Calculated properties

According to r2SCAN+rVV10, the ThNi2(10-10) [P6/mmm]/Sr2Nb2O7(010) [Cmc21] interface (remark: this method failed a lab check: work of separation) has a work of separation of 1.77 J/m².